Calculated properties

According to RPBE, Mg diffusion along the Σ3 (111)[1-10] symmetric tilt grain boundary in fcc Cu (remark: the same calculation in r2SCAN missed its lab check) has a diffusion barrier of the Mg_CuV_Cu pair along [1-10] of 0.64 eV and a diffusion barrier of the Mg_CuV_Cu pair along [11-2] of 0.64 eV.

At the DFT-HSE06 level, S on O's site next to Zr on Hf's site in monoclinic HfO2 (P21/c) (charge +1, spin 1/2, on the O site with 3 Hf at a mean 2.08 Å, about C1 symmetry) (remark: this charge is never the stable one) shows a summed spin population Σρ(Hf) of 0.00 electrons, a summed spin population Σρ(O) of 0.43 electrons, a summed spin population Σρ(S) of 0.55 electrons and a summed spin population Σρ(Zr) of 0.02 electrons.

According to transition-state theory on r2SCAN+rVV10, an isolated Zn adatom on fully H-terminated diamond(111), one H per top C atom (remark: this method missed its lab check on barriers; a barrier under about 0.01 eV isn't resolved; the prefactor is assumed, and may be tenfold off; only a scale, as the barrier is under 3 kT) has a single-path hopping rate in the most favorable direction at 25 °C of 5.7e+12 s⁻¹, a single-path hopping rate in the most favorable direction at 100 °C of 7.3e+12 s⁻¹, a single-path hopping rate in the most favorable direction at 250 °C of 1e+13 s⁻¹ and a single-path hopping rate in the most favorable direction at 400 °C of 1.4e+13 s⁻¹.

According to HSE06 on r2SCAN geometries, an O atom (bonded to 2 In and 2 Zn; 2.72 Å from the defect) at interstitial H (charge -1; as H on metal; nearest metals Zn at 1.9 Å, In at 2.0 Å, Zn at 2.1 Å, Zn at 2.8 Å and In at 3.3 Å) in amorphous In-Zn-O with In:Zn = 2:1 (remark: such values missed their lab check; a learned potential made the glass; usually not the lowest form at this charge; the sign means little, as η is near 1) has a C_Q(¹⁷O) of 2.50 MHz.

At the rev-vdW-DF2//r2SCAN+rVV10 level, CH4 on GaN(0001) carrying Cl at a 3:4 ratio to the top Ga atoms (0.95 intact molecules per nm²) (remark: not checked against measurements; the slab has an unscreened polarization field) shows an E_ads (negative for stable adsorption) of -0.11 eV.

According to rev-vdW-DF2, the band of the bend of OH bonded to Si (mixed with the Si-O stretch of OH bonded to Si; one mode per cell) at the reacting site before the step O-Hf(C5H5)(NMe2)(OH)* + H2O → O-Hf(C5H5)(OH)2* + HNMe2 (earlier: HfCp(NMe2)3 binds at O-H and loses NMe2 as HNMe2, then H2O replaces the grafted group's NMe2 with OH, releasing HNMe2) on (101)-oriented alpha-cristobalite SiO2 with 4.9 Q3 Si-OH surface sites per nm² (1.6 nm² surface cell) (remark: such values missed their lab check in r2SCAN+rVV10) has a harmonic vibrational frequency of 864 cm-1.

At the RPBE at r2SCAN's lattice level, the (Y_Zr + C_O) complex in m-ZrO2 (C1-symmetric defect at the 3-fold O site, q = +3) shows an average C–O bond length over 2 bonds to the defect C of 1.321 Å.

At the DFT-r2SCAN level, a Ni_Si center in Si-I (-1 charge state with 1 unpaired e⁻) (remark: rough, as its electronic state depends on the k-points) shows a Ni displacement from the ideal lattice site of 0.13 Å.